NiCu5Al2 (R-3m), -3% biaxial strain in the (11-20) plane, other dimensions held
functional: WC
density of electronic states g(E) within roughly 0.2 eV on either side of the Fermi level: 0.297 states/eV per atom
elastic strain energy: 29.01 meV atom⁻¹
mean biaxial stress (tension positive): -14.01 GPa

B2 CoFe, pressure: 1.5 GPa
functional: GGA-PBEsol
density of electronic states g(E) within roughly 0.2 eV on either side of the Fermi level: 0.725 states/eV per atom
average electron speed at the Fermi level: 3.849 10⁵ m/s
spin polarization around the Fermi energy: -57.26 %
maximum site-projected spin moment: 2.734 μB
expt.: CoFe (Pm-3m) at ambient pressure: ordered moment = 2.9 μB (for Fe, ordered alloy, neutron diffraction and magnetometer)

trigonal HfNb$_{2}$N$_{3}$ (P-3m1)
functional: GGA-PBE
density of electronic states g(E) within roughly 0.2 eV on either side of the Fermi level: 0.413 states/eV per atom

hcp Ag (P6$_{3}$/mmc), relaxed from hcp
functional: GGA-PBE
density of electronic states g(E) within roughly 0.2 eV on either side of the Fermi level: 0.292 states/eV per atom
average electron speed at the Fermi level: 13.14 10⁵ m/s
structural energy difference relative to the R-3m form: 1.39 meV atom⁻¹

rhombohedral LiInTe$_{2}$ (R-3m)
functional: GGA-PBE
remark: doubtful
density of electronic states g(E) within roughly 0.2 eV on either side of the Fermi level: 0.208 states/eV per atom

hexagonal LaB$_{2}$ (P6/mmm), (11-20)-plane biaxial strain: +1.5%
functional: GGA-PBE
density of electronic states g(E) within roughly 0.2 eV on either side of the Fermi level: 0.583 states/eV per atom
average electron speed at the Fermi level: 5.200 10⁵ m/s
mean biaxial stress (tension positive): 0.558 GPa

trigonal PtSeTe (P3m1)
functional: GGA-PBEsol
density of electronic states g(E) within roughly 0.2 eV on either side of the Fermi level: 0.335 states/eV per atom

PtNi3GeSi3 (Pm)
functional: LDA
density of electronic states g(E) within roughly 0.2 eV on either side of the Fermi level: 0.290 states/eV per atom

monoclinic NiCu$_{2}$Al (P2/m), +3.6% biaxial strain parallel to (010), zero out-of-plane strain
functional: optB88-vdW
density of electronic states g(E) within roughly 0.2 eV on either side of the Fermi level: 0.452 states/eV per atom
average electron speed at the Fermi level: 5.318 10⁵ m/s
elastic strain energy: 28.64 meV atom⁻¹
mean biaxial stress (tension positive): 9.686 GPa

Hg2O6SbSc (Fm-3m, #225)
functional: r²SCAN
remark: doubtful
density of electronic states g(E) within roughly 0.2 eV on either side of the Fermi level: 0.150 states/eV per atom

tetragonal SrCo$_{2}$As$_{2}$ (I4/mmm), +6.75% shear deformation between [001] and [110]
functional: GGA-PBE
density of electronic states g(E) within roughly 0.2 eV on either side of the Fermi level: 0.681 states/eV per atom
spin polarization around the Fermi energy: 27.91 %
maximum site-projected spin moment: 0.444 μB

trigonal CoNi$_{2}$Si$_{6}$ (P-3m1), +1% biaxial strain parallel to (0001), zero out-of-plane strain
functional: LDA
density of electronic states g(E) within roughly 0.2 eV on either side of the Fermi level: 0.213 states/eV per atom

MoTaW2 (P4/mmm)
functional: PW91
density of electronic states g(E) within roughly 0.2 eV on either side of the Fermi level: 0.388 states/eV per atom
average electron speed at the Fermi level: 7.680 10⁵ m/s

orthorhombic WTi$_{3}$Si$_{4}$ (Pmm2), pressure: 6 GPa
functional: r²SCAN
density of electronic states g(E) within roughly 0.2 eV on either side of the Fermi level: 0.421 states/eV per atom

MgC12, sheet, on the lattice of CdC12
functional: GGA-PBEsol
density of electronic states g(E) within roughly 0.2 eV on either side of the Fermi level: 0.072 states/eV per atom

Os (P63/mmc)
functional: GGA-PBEsol
density of electronic states g(E) within roughly 0.2 eV on either side of the Fermi level: 0.585 states/eV per atom
average electron speed at the Fermi level: 8.046 10⁵ m/s
directionally averaged bare plasma frequency: 8.613 eV
in-plane Drude plasma frequency: 8.116 eV
ħω_p,c: 9.530 eV
ρ × λ (directional average): 5.484 10⁻¹⁶ Ω m²

trigonal Ge$_{5}$C (P3m1)
functional: optB86b-vdW
density of electronic states g(E) within roughly 0.2 eV on either side of the Fermi level: 0.084 states/eV per atom

cubic perovskite SrCoO3 (Pm-3m), -3% biaxial strain in the (001) plane
functional: GGA-PBE
density of electronic states g(E) within roughly 0.2 eV on either side of the Fermi level: 0.610 states/eV per atom
spin polarization around the Fermi energy: -73.81 %
maximum site-projected spin moment: 1.865 μB
expt.: SrCoO3 (cubic perovskite, Pm-3m): ordered moment = 2.5 μB (single crystal, for Co, high-pressure synthesis)

orthorhombic SbBiCl$_{4}$I$_{4}$ (Pmmm)
functional: r2SCAN+rVV10
density of electronic states g(E) within roughly 0.2 eV on either side of the Fermi level: 0.555 states/eV per atom

rhombohedral TiV$_{2}$RuO$_{6}$ (R3), (0001)-plane biaxial strain: +1%
functional: GGA-PBEsol
density of electronic states g(E) within roughly 0.2 eV on either side of the Fermi level: 0.494 states/eV per atom
spin polarization around the Fermi energy: 81.14 %
maximum site-projected spin moment: 1.654 μB
elastic strain energy: 1.241 meV atom⁻¹
mean biaxial stress (tension positive): 2.080 GPa

tetragonal InPbSe$_{2}$ (P4/mmm), same cell size and shape as InPbS$_{2}$
functional: GGA-PBEsol
density of electronic states g(E) within roughly 0.2 eV on either side of the Fermi level: 0.303 states/eV per atom
average electron speed at the Fermi level: 6.215 10⁵ m/s

ZnO (P4/nmm)
functional: r2SCAN+rVV10
remark: doubtful
density of electronic states g(E) within roughly 0.2 eV on either side of the Fermi level: 0.025 states/eV per atom

ZrSnSe4 (Cmmm), at 4.5 GPa
functional: rev-vdW-DF2
density of electronic states g(E) within roughly 0.2 eV on either side of the Fermi level: 0.223 states/eV per atom

B2 LiAg
functional: r2SCAN+D3(BJ)
density of electronic states g(E) within roughly 0.2 eV on either side of the Fermi level: 0.283 states/eV per atom
average electron speed at the Fermi level: 10.54 10⁵ m/s
Voigt–Reuss–Hill shear modulus: 14.98 GPa
Young's modulus (Voigt–Reuss–Hill average): 40.98 GPa
C11: 55.90 GPa
C12: 49.52 GPa